r²SCAN run on reduced-density amorphous InGaZnO4 (ρ = 5.53 g cm⁻³), O atom (bonded to 1 In, 1 Ga and 1 Zn; to 1 In, 1 Ga and 2 Zn without the defect; 2.98 Å from the defect) at an O vacancy (charge +2; the missing O was bonded to 2 In and 1 Ga; nearest metals In at 2.4 Å, In at 2.5 Å, Ga at 2.9 Å, Ga at 3.0 Å and Zn at 3.1 Å) (remark: such values missed their lab check; a learned potential made the glass) finished: ¹⁷O NMR quadrupolar coupling parameter C_Q = 5.30 MHz, asymmetry parameter η of the electric field gradient tensor = 0.55